transition-state theory on HSE06-D3(BJ)//r2SCAN+rVV10 run on OH-terminated a-WO3 (4.1 OH/nm²) as a model for tungsten native oxide, reaction [C5H13O2Si]* + Ru(tmm)(CO)3 → [C5H13O2Si]Ru(tmm)(CO)2* + CO (Ru(tmm)(CO)3 = tricarbonyl(trimethylenemethane)ruthenium) at a full inhibitor layer of trimethoxy(propyl)silane (bound by Si(nPr)(OMe)3 + H* → SiC5H13O2* + CH4O; 2.0 per nm²), surface cell area 1.46 nm², p = 10 Pa (remark: not checked against measurements; an unconfirmed saddle; one patch of a glass that a learned potential made; with estimated vibrations) finished: lg(k/s⁻¹) for the reaction starting from the adsorbed state, 250 °C = -6.4
DFT (r2SCAN) run on silicon carbide in No. 216, antiphase boundary on (110), after in-plane rigid-body translation from the ideal structure, 3% compressive strain normal to the plane, including work against the constant stress, fault spacing 28 Å (remark: not checked against measurements; a shift away from the gap comes only from the repetition; not converged with the faults' spacing) finished: calculated band-gap shrinkage = 0.794 eV, valence band maximum relative to that of the perfect crystal = 0.828 eV, conduction band offset relative to the perfect crystal (positive upward) = 0.034 eV
rev-vdW-DF2//r2SCAN+rVV10 run on Mo(110) (clean surface), reaction Mo(NtBu)2(NMe2)2 → Mo(NtBu)(NMe2)2* + NtBu* (Mo(NtBu)2(NMe2)2 = bis(tert-butylimido)bis(dimethylamido)molybdenum) at a full inhibitor layer of acetic acid (bound by AcOH → C2H3O* + O* + ½ H2; 3.9 per nm²), 1.54 nm² supercell (remark: not checked against measurements; an unconfirmed saddle; the inhibitors move aside, over an unknown barrier) finished: transition-state energy referenced to the reactants at infinite separation = 0.91 eV, barrier height measured from the adsorbed state = 1.74 eV, change in transition-state energy due to the inhibitor (inhibited − uninhibited, most favorable site on each) = 5.11 eV
PBEsol at r2SCAN's lattice run on α-quartz SiO2 in P3221, B on Si's site next to Mg on Si's site, charge 0, C1 symmetry, local vibrational mode: the 2nd highest of 4 (remark: its lab check passed, but had no case like this) finished: harmonic wavenumber ν̃ = 1320 cm-1
DFT (r2SCAN) run on non-crystalline In-Zn oxide of metal composition In:Zn = 1:5, Zn atom (bonded to 4 O; 3.64 Å from the defect) at interstitial H (charge +1; as a hydroxyl; nearest metals Zn at 2.4 Å, Zn at 2.5 Å, Zn at 2.5 Å, Zn at 2.6 Å and Zn at 2.7 Å) (remark: such values missed their lab check; a learned potential made the glass; includes a lasting rearrangement of the glass) finished: QCC C_Q for Zn-67 = 24.8 MHz, asymmetry ηQ of the quadrupole coupling tensor = 0.20
rev-vdW-DF2 run on the reaction Al(C2H5)Cl* → Al(C2H5)* + Cl* on Al-terminated θ-CuAl2(001) (remark: this method missed its lab check) finished: activation energy from the adsorbed reactant = 0.44 eV
RPBE + defect scattering theory run on intermetallic Al2Y in No. 227, aluminum self-interstitial (Al_i) (remark: not checked against measurements; a host atom left its site as it relaxed) finished: dilute-limit defect resistivity per at.% = 35.0 μΩ cm per at.%
HSE06 on r2SCAN geometries run on a-InGaZnO4 at a low density of 4.75 g/cm³, In atom (bonded to 5 O; 2.36 Å from the defect) at an O vacancy holding one H (charge +1; as H on metal; the missing O was bonded to 2 In and 1 Ga; nearest metals Ga at 1.8 Å, In at 2.3 Å, In at 2.4 Å, Ga at 3.3 Å and Zn at 3.4 Å) (remark: such values missed their lab check, which had only other elements; a learned potential made the glass) finished: indium-115 quadrupolar coupling C_Q = -222 MHz
r2SCAN on r2SCAN+rVV10 geometries run on amorphous SiOCN with 11% H (modelled as Si40O40N18C10H14), one Xe atom, at one cell's bottleneck, in a ring of 8 Si, 1 C, 2 N and 5 O atoms, centred 2.14 Å from the nearest atom of the undisturbed glass, closest contact Xe to H 2.49 Å (remark: not checked against measurements; the glass is a bond-switching model) finished: activation energy for permeation, from the gas phase to the top of the easiest path through the glass = 1.90 eV, bottleneck energy of the easiest diffusion path through the glass, relative to the most stable site = 1.71 eV
r2SCAN+rVV10//rev-vdW-DF2 run on the reaction HCO* → CH* + O* on Cu(111) (remark: not checked against measurements) finished: ΔrE for separately adsorbed species = 0.36 eV
r2SCAN+rVV10 run on single Mo adatom on Ru(0001) with Si in a quarter of its top layer (remark: this method missed its lab check on metal adatoms; the slab's magnetism may be an artefact; the added element's arrangement is assumed) finished: adatom adsorption energy E_ads (gas-phase atom as zero, negative if bound) = -4.553 eV
r2SCAN+rVV10 run on hydrogenated amorphous silicon carbide (SiC:H) with 42% H (modelled as Si40C44H60), reaction Si-H + H2 → Si-H + H2 of one molecule with one Si-H bond, at one 1.49 Å bond picked for a low transition state, with the attacked Si bonded to 1 H and 3 C, and the leaving H to 1 Si (remark: this method missed its lab check on reaction energies; the glass is a bond-switching model; an exchange, so it measures only a rearrangement of the glass) finished: ΔrG at 25 °C and gas partial pressures of 1 bar each, with the by-product released as a gas = 0.00 eV, ΔrG at 400 °C and gas partial pressures of 1 bar each, with the by-product released as a gas = 0.00 eV, ΔrG at 900 °C and gas partial pressures of 1 bar each, with the by-product released as a gas = 0.00 eV
LAK on r2SCAN geometries run on amorphous mixed oxide of indium, gallium and zinc in the atomic proportions 1:1:2, H atom (neighbours Ga at 1.60 Å (which has 3 O), Ga at 1.82 Å (4 O), Zn at 2.24 Å (4 O); nearest O at 2.47 and 2.74 Å) at an O vacancy holding one H (charge +1; as H on metal; the missing O was bonded to 2 Ga and 1 Zn; nearest metals Ga at 1.7 Å, Ga at 1.9 Å, Zn at 2.0 Å, In at 3.2 Å and Zn at 3.4 Å) (remark: such values missed their lab check, which had only other elements; a learned potential made the glass) finished: C_Q(²H) = 0.085 MHz, asymmetry ηQ of the quadrupole coupling tensor = 0.33
RPBE//rev-vdW-DF2 run on dinickel silicide in No. 62, (010)-oriented surface, axes: 5.0 × 3.7 × 7.0 Å (remark: not checked against measurements) finished: γ_surf = 1.72 J/m²
PBEsol (partly with r2SCAN force constants) + T-matrix and Boltzmann transport run on diamond cubic Si in Fd-3m, Cr on Si's site, neutral, 2 unpaired electrons, 1e20 defects/cm³ (remark: the same calculation in r2SCAN missed its lab check; leaves out scattering by the defect's spin or reorientation; from a small supercell, whose images affect the defect strongly) finished: κL (300 K, defect mass perturbation only) = 107 W/m-K, LTC at 300 K with the defect modelled solely by changes in interatomic force constants = 76.3 W/m-K
optB88-vdW//rev-vdW-DF2 run on Al(CH3)3Cl adsorbed on the Al-terminated RuAl(100) surface (remark: the same calculation in rev-vdW-DF2 missed its lab check; an adsorbate has partly split) finished: energy of formation from Al(s), CH4(g), HCl(g) and H2(g) = -1.58 eV
HSE06 on r2SCAN+rVV10 geometries run on isolated slab with 4 metal-atom layers built from bulk P42/nmc HfO2 in the (110) orientation, 2 adsorbed H2O per face per 26 Å² surface unit cell, indices based on a 3.6 × 3.6 × 5.2 Å unit cell (remark: not checked against measurements; sensitive to the arrangement of H; the k-mesh can miss a band edge) finished: bulk-referenced electron affinity (average of the two surfaces) = 0.29 eV
DFT-PBEsol run on S at the coincidence interface of Cu(111) with Ta-terminated trigonal Ta2N(0001), one solute atom per 0.72 nm², matched at 13:9 surface cells, rotated by 13.9°, Ta2N strained by -1.2% and -1.2% (remark: not checked against measurements; an idealized interface, with no sites tried inside the Ta2N) finished: segregation energy at the preferred site with respect to the substitutional position in bulk Cu (negative = exothermic) = -0.81 eV
scalar-relativistic r2SCAN run on an isolated pair of neutral As and I atoms, lowest electronic state found, spin-unrestricted finished: spin-squared expectation value ⟨S²⟩ at 0.7 Å = 2.02, spin-squared expectation value ⟨S²⟩ at 0.8 Å = 2.02, spin-squared expectation value ⟨S²⟩ at 0.9 Å = 2.02, spin-squared expectation value ⟨S²⟩ at 1 Å = 2.01, spin-squared expectation value ⟨S²⟩ at 1.1 Å = 2.01, spin-squared expectation value ⟨S²⟩ at 1.2 Å = 2.01
r2SCAN+rVV10 run on unsupported (001) slab of rutile GeO2 (space group P42/mnm) containing 6 cation layers, no adsorbates (remark: not checked against measurements) finished: CN_eff (cation layer 1 from the surface, two-face average) = 4.0, CN_eff (cation layer 2 from the surface, two-face average) = 5.8, CN_eff (cation layer 3 from the surface, two-face average) = 5.8
DFT-PBEsol run on wurtzite-type GaN with calcium substituted on 4.17% and hafnium on 4.17% of the cation sites, σ = 0, Ga44Ca2Hf2N48 SQS (one configuration), homogeneous P reversal, wurtzite → h-BN-like → inverted wurtzite (remark: the same calculation in r2SCAN+rVV10 missed its lab check; real films switch at far lower fields) finished: forward intrinsic coercive field (maximum-slope estimate from the switching path) = 34.5 MV/cm, intrinsic coercive field from the maximum slope of the switching path, backward = 33.5 MV/cm
transition-state theory on HSE06-D3(BJ)//r2SCAN+rVV10 run on hydroxylated monoclinic ZrO2(-111), with 4.5 bridging OH per nm², carrying the product of MoCl5 → MoCl4* + Cl*, reaction MoCl4* + H2 → MoHCl3* + HCl, surface cell area 1.33 nm², p = 10 Pa (remark: not checked against measurements; an unconfirmed saddle; the precursor's own reaction is doubtful; the reference surface relaxed to a lower form; with estimated vibrations) finished: activation energy for reaction out of the adsorbed state from the Arrhenius equation at 250 °C = 1.55 eV, lg(k/s⁻¹) for the reaction starting from the adsorbed state, 250 °C = -2.6, decadic logarithm of the reaction probability per incident molecule at 250 °C = -16.4
ωB97X-D3(BJ) run on gaseous SiCl2(NHMe2)⁻, doublet, in loosely held pieces, anion of: dichloro(dimethylamine)silicon finished: energy of zero-point vibrations = 2.665 eV
ωB97M-V/SMD//B3LYP-D4 with no outer waters run on aqueous conversion of [Sc(H2PO4)(H2O)5]²⁺ (octahedral, singlet, ligand bound by 1 phosphoryl O, protonated at phosphoryl O ×2) to [Sc(H2PO4)(H2O)6]²⁺ (capped trigonal prismatic, singlet, ligand bound by 1 phosphoryl O, protonated at phosphoryl O ×2), balanced by liquid water; ligand, in any protonation state: phosphate (remark: not checked against measurements) finished: standard Gibbs free energy change at 25 °C = 9.0 kJ mol⁻¹